hexagonal ordered Cs0.5Rb0.5Br (space group P-6m2, no. 187), 3:3 superlattice
functional: DFT-HSE06
calculated band gap: 5.08 eV

AlMo2C MAX phase
functional: DFT-HSE06
calculated band gap: 0.00 eV

monoclinic AuKCsP (space group P2_1/m, no. 11), P = 2 GPa
functional: mBJ
calculated band gap: 1.39 eV

CuPt-ordered Ga0.5Al0.5As (space group R3m, no. 160), P = 2 GPa
functional: DFT-HSE06
calculated band gap: 1.91 eV